anatase TiO2 (I41/amd) with Ge on 6.25% of the Ti sites (1.8×10²¹ cm⁻³), periodic array of neutral dopants, at the undoped r2SCAN lattice, no spin-orbit coupling by r²SCAN (remark: not checked against measurements) → calculated undoped band-gap energy Eg0 2.548 eV
H-terminated diamond(111) with one H per top C atom, etch step (*C)3CH + Br(g) → (*C)3C• + HBr(g) (Br• taking H), in-plane supercell area: 0.88 nm2 by r2SCAN+rVV10 (remark: not checked against measurements; the gas has taken charge in one state, which semilocal DFT tends to put too low; without the halogen atom's spin-orbit coupling) → binding energy of the reactant on the surface before reaction (negative if bound) -1.04 eV
the aqueous cleavage of the Ti-N bond of Ti(OH)3-NHTi(OH)3 (a cluster model of the oxidised surface of a nitride of Ti) by HO2⁻ (keeping its O-O bond), 3 further explicit waters, etchant at 1 mol/L, a path on which the metal first binds the new group by B3LYP-D4/C-PCM (remark: this method missed its lab check; the metal has fewer neighbors than in many solids, so may react far more easily than its film; the metal may hold too few waters; ωB97M-V's barriers on metals are below measured ones; forms with a further bridge, which can be much lower, were left out) → free energy rise between the two structures that determine the ωB97M-V barrier (25 °C) 14.4 kJ/mol
GaS (P63/mmc), β-GaS-type structure, in tension along [0001], other stresses relaxed by r2SCAN+rVV10 (remark: the structure may change to another form before the highest stress) → gap between the layers (at 10% tensile strain) 3.947 Å, gap between the layers (at 12.5% tensile strain) 4.144 Å
reaction Ni(CH3C(O)CHC(CH2)O)(acac)* → Ni(acac)* + CH3C(O)CHC(CH2)O* on Ni/Si-terminated NiSi(010) (axes b < a < c), acac: acetylacetonate by harmonic transition-state theory on r2SCAN+rVV10//rev-vdW-DF2 (remark: the same calculation in rev-vdW-DF2 missed its lab check on barriers; the surface itself rearranges; a lower path, on which other bonds change too, may exist) → log10 of the forward rate coefficient in s⁻¹ at 200 °C 9.6, log10 of the forward rate coefficient in s⁻¹ at 300 °C 10.1, log10 of the forward rate coefficient in s⁻¹ at 400 °C 10.5, log10 of the backward rate constant in site⁻¹ s⁻¹ at 300 °C and unit coverages 3.2
β-Ga2O3 (#12), gallium-site vanadium, Ga site, CN = 4 (O), d_avg = 1.84 Å, M = 0 μB (q = +2), 1 μB (q = +1), metastable at q = +1 by HISS (remark: such barriers missed their lab check, and real ones can be far lower) → classical barrier to electron trapping by the defect in charge state +2, from configuration-coordinate curves 0.57 eV, Eb (Marcus), electron capture, q = +2 0.58 eV
Si2CN4 (Aea2), Pb on C's site, with the pure elements as reservoirs by HSE06 (remark: not checked against measurements) → formation energy at the VBM for charge state -3 17.23 eV
MgO (#225), boron–nitrogen defect pair (B_Mg–N_O), charge -1, spin 1/2, about Cs symmetry, nucleus: O with 5 Mg at 1.97 to 2.05 Å, 2.89 Å from the atom with the most spin by HSE06 (remark: this charge is never the stable one) → ¹⁷O hyperfine coupling (Axx + Ayy + Azz)/3 -35.1 MHz, ¹⁷O dipolar hyperfine coupling T (A∥ = a_iso + 2T) -4.28 MHz, ¹⁷O quadrupole coupling constant 1.64 MHz, electric field gradient asymmetry parameter 0.06, net spin within the atom's Voronoi cell 0.039 electrons, s-orbital spin population in the atom's PAW sphere 0.004 electrons
Al3Sc (#221), L12 phase, under P = 8 GPa, tensile loading along [100], remaining stress components relaxed, stress and strain referred to the hydrostatically compressed state by r²SCAN (remark: past the first instability in r2SCAN) → volume strain εV in tension at ε = 32.5% 21.0 %, volume strain εV in tension at ε = 35% 22.4 %, volume strain εV in tension at ε = 37.5% 24.0 %, volume strain εV in tension at ε = 40% 25.9 %, volume strain εV in tension at ε = 42.5% 27.7 %, volume strain εV in tension at ε = 45% 29.6 %
the gas-phase ligand exchange Ni(acac)2 + Al(CH3)3 → Ni(acac)(CH3) + Al(acac)(CH3)2, acac: acetylacetonate by PW6B95-D3(BJ)//ωB97X-D3(BJ) (remark: not checked against measurements; a ground state's spin is unsure) → H(TS) − H(separated reactants) at 298 K for triplet step 2 of 2 -57.7 kJ/mol
wurtzite AlN, aluminum-site sodium (Na_Al), charge +2, spin 1, about C3v symmetry, nucleus: Al with 4 N at 1.86 to 1.92 Å, 1.92 Å from the atom with the most spin, mean of 3 alike by r2SCAN on HSE06 geometries (remark: the ground state is unsure; may be spin-contaminated; the isotropic part lacks core polarization) → a_iso(²⁷Al) -13.1 MHz, ²⁷Al dipolar hyperfine coupling b (A∥ = a_iso + 2b) 0.39 MHz
otherwise H-covered GaN(0001), reaction H2O(g) + C2H5* → OH* + C2H6(g) (exchange with a surface group; the molecule's H atom bonds to the surface group's C atom, and the rest of the molecule stays on the surface) at a surface Ga atom, H on three top atoms in four, a neighbouring Ga bears H, 1.05 nm² cell by r2SCAN+rVV10 → R(H-C) in the transition-state geometry, new bond 1.38 angstrom, TS bond length of the O–H bond that is cleaved 1.29 angstrom, TS bond length of the Ga–C bond that is cleaved 2.19 angstrom, lower limit of the transition-state imaginary frequency 1156 1/cm
alpha-Al2O3 (#167), aluminum-site technetium (Tc_Al), charge +3, spin 1/2, about C1 symmetry, nucleus: O with 1 Tc at 1.85 Å and 3 Al at 1.93 to 2.13 Å, 1.85 Å from the atom with the most spin by PBEsol on HSE06 geometries → ¹⁷O hyperfine coupling (Axx + Ayy + Azz)/3 -1.66 MHz, ¹⁷O dipolar hyperfine coupling T (A∥ = a_iso + 2T) -18.3 MHz, net spin within the atom's Voronoi cell 0.110 electrons
Si2N2O (#36), silicon-site vanadium, charge -2, spin 3/2, about C1 symmetry, nucleus: Si with 1 O at 1.64 Å and 3 N at 1.65 to 1.75 Å, 3.1 Å from the atom with the most spin by r2SCAN on HSE06 geometries (remark: the isotropic part lacks core polarization) → isotropic HFCC of ²⁹Si -10.6 MHz, anisotropic part b of the silicon-29 hyperfine interaction (where A∥ = a + 2b) -0.57 MHz
HfZrO4 (#7), tungsten–vacancy defect pair (W_Hf–V_O), polar orthorhombic phase, Hf and Zr in alternate (001) planes, charge +1, spin 1/2, on the O site with 2 Hf and 2 Zr at a mean 2.19 Å, about C1 symmetry, nucleus: Hf with 7 O at 2.04 to 2.24 Å, 3.5 Å from the atom with the most spin by r2SCAN on HSE06 geometries → net spin within the atom's Voronoi cell 0.003 electrons
2H-WS2 (#194), carbon–molybdenum defect pair (C_S–Mo_W), 2H polytype, at the measured lattice, charge 0, Cs symmetry, atom: the defect's C, with 2 W and 1 Mo as neighbours by r²SCAN → largest eigenvalue of the on-site force-constant matrix (all other atoms held fixed) 18.9 eV/Å², middle eigenvalue of the on-site force-constant matrix with all other atoms held fixed 17.4 eV/Å², minimum principal value of the onsite force-constant tensor Φii (all other atoms clamped) 16.1 eV/Å²
otherwise clean Ge(001)-2×1, strained by −1.5% in its plane, reaction GeH3* → GeH2* + H* (decomposition of an adsorbed fragment; the group's H moves to a surface Ge atom that is three or more bonds from its site) at the two atoms of one dimer (Ge-GeH3 and Ge-H), 2.48 nm² cell by RPBE//r2SCAN+rVV10 (remark: r2SCAN+rVV10 missed its lab check on barriers; a lower path may exist) → activation energy 1.33 eV, reverse activation energy 0.61 eV
anatase TiO2 (I41/amd) doped with Si on 1.56% of the Ti sites (4.6×10²⁰ cm⁻³), periodic dopants in the neutral charge state, lattice vectors of the r2SCAN-relaxed undoped host, spin-orbit effects omitted by r²SCAN (remark: not checked against measurements; other states lie between the host-like edges) → calculated HOMO–LUMO gap of the doped supercell over the sampled k-points 2.506 eV
bare Pt(111) surface, ordered monolayer of the carboxylic acid C5H10O2 (R-COOH → RCOO* + ½ H2, R = butyl), grafting density 5 molecules/nm², 1 per simulation cell by optB88-vdW on rev-vdW-DF2 geometries (remark: not checked against measurements) → SAM formation energy per molecule vs the unfunctionalized surface and gas-phase precursor (negative if exothermic) -0.71 eV
perovskite (SrTiO3)_8 cell with In occupying 1 and Nb occupying 1 of the Ti positions, stress-free P1 structure, lowest-energy arrangement identified by LDA (remark: not checked against measurements) → calculated bandgap 1.84 eV
reaction Ru(cyclo[C(CHCH3)CHCHCHCH])* → Ru* + cyclo[C(CHCH3)CHCHCHCH]* on Ru/Si-terminated CsCl-type RuSi(110) precovered with 12.3 Si per nm², periodic surface cell of 0.97 square nanometres by RPBE//rev-vdW-DF2 (remark: the surface itself rearranges) → reaction barrier measured from the adsorbed reactant 1.02 eV, reverse barrier referenced to the products adsorbed separately 0.99 eV, ΔEa,app (covered − clean), with gas-phase reference states -1.78 eV
bare Al(111) surface, ordered monolayer of the alkyne C10H18 (R-C≡CH → RCC* + ½ H2, R = octyl), grafting density 4.15 molecules/nm², 2 per simulation cell by rev-vdW-DF2 → no. of gauche bonds in tails 0 per cell, average number of bonds between adsorbate and surface, Nb 1.5 per molecule, mean C_ads–Al_surf bond length 2.09 angstrom
In-Zn-O in the amorphous phase (In:Zn at. ratio 5:1), O atom (bonded to 3 In and 1 Zn; to 3 In without the defect; 3.60 Å from the defect) at an O vacancy (charge +2; the missing O was bonded to 3 In; nearest metals In at 1.9 Å, In at 2.1 Å, In at 3.0 Å, In at 3.6 Å and In at 3.7 Å) by r²SCAN (remark: such values missed their lab check; a learned potential made the glass; includes a lasting rearrangement of the glass) → C_Q (e²qQ/h) of ¹⁷O 5.58 MHz, quadrupolar asymmetry parameter ηQ 0.81
otherwise uncovered (110) surface of GaAs, reaction CH3* + H* → CH4(g) (recombinative desorption) at two bonded surface atoms (Ga-CH3 and Sb-H), 1.35 nm² simulation cell by rev-vdW-DF2//r2SCAN+rVV10 (remark: not checked against measurements) → reaction energy including product desorption -0.58 eV, reaction energy, final state = products on the surface before desorption -0.72 eV, desorption energy of the gas-phase product 0.14 eV